Simulation summary

crystal; symmetry; system; theory; remark; result; experimental value
TiTaTe4; P-3m1; neutral Ta-on-Te antisite (next to 3 Ta), 24-atom cell; PBE+D3(BJ); -; "average outward movement of the atoms coordinating the defect site -0.331 Å; largest displacement magnitude among host-lattice atoms 0.364 Å"; -
SnPbGeSi; Pmm2, #25; -; r2SCAN+SOC; doubtful: it includes the strain energy of another functional's geometry; Sn2GeSi–Pb2GeSi mixing energy (Pmm2 endmembers as reference) 20.25 meV/atom; -
CaPd2Ge2; I4/mmm, #139; -; optB88-vdW; -; DOS near EF (about ±0.4 eV) 0.514 states/eV per atom; -
Li4SiO4; Cmcm, #63; -; rigid-ion Morse (force field); -; "isotropic shear modulus μ (Hill approximation) 44.23 GPa; Hill Young's modulus EH 118.2 GPa; Γ-point frequency of the computational cell's topmost phonon branch 911.5 cm⁻¹; ν_VRH 0.336; polycrystalline P-wave velocity 8.643 km s⁻¹; shear sound speed (polycrystalline) 4.297 km s⁻¹"; Li4SiO4 (P21/m): Young's modulus = 138 GPa (ceramic), Poisson's ratio = 0.24 (polycrystal, 293 K, 10% porosity)
TaVN2; P-6, #174; substitutional Nb impurity at the Ta site (site 1 of 3), 11.1% Nb doping; GGA-PBEsol; -; DOS near EF (about ±0.4 eV) 0.242 states/eV per atom; -
ordered Si0.5Ge0.5(0 0 1) surface; C2/m, #12; H-terminated 13.4 Å slab; GGA-PBEsol; -; conduction band minimum below the vacuum level 3.80 eV; -
Mg5ZnO6; P-6m2; neutral O vacancy (site 2 of 4), 36-atom cell; r²SCAN; -; "average outward movement of the atoms coordinating the defect site 0.022 Å; largest displacement magnitude among host-lattice atoms 0.073 Å"; -
Cd4Zn2SeSTe4; C2; -; DFT-LDA; -; theoretical electronic band gap 0.51 eV; -